Calculated properties

Formula & Symmetry & System & Functional & Remark & Result \\
\hline
Cu2InGaTe4 & I-42m & Si(Ga) center, site fraction 1/4 & r2SCAN & - & substitutional energy 1.74 eV \\
Pt3SSe3Te2 & Cm & Br(Te) center (site 2 of 2), site fraction 1/12 & r2SCAN+D3(BJ) & - & substitutional energy 0.44 eV \\
Ca4Mg5Sc(110) & P4/mmm & d_slab = 10.7 Å & r2SCAN & - & calculated band gap 0.00 eV \\
HgZn2S2Se(11-20) & R3m & d_slab = 3.9 Å & r2SCAN & - & surface energy σ 0.23 J m-2 \\
Y3PdAg2(11-20) & P-3m1 & d_slab = 5.0 Å & r2SCAN & doubtful & density of electronic states g(E) within roughly 0.2 eV on either side of the Fermi level 0.984 states/eV per atom \\
chalcopyrite AgGaS2 & I-42d & Y(Ag) center, site fraction 1/16 & r2SCAN & - & length of lattice vector a 5.784 Å; cell parameter along the c axis 10.46 Å; mean dopant–neighbour distance over the 4 closest atoms 2.650 Å; ΔV_atom/V_atom 1.644 % \\
PtNi6 & R-3 & - & HSE06 & - & magnetization M 0.84 Bohr magnetons per atom \\
HfIrCu4 & F-43m & neutral Cu(Ir) center, 24-atom cell, μi = μi(pure element) & PBEsol & - & formation energy 0.61 eV \\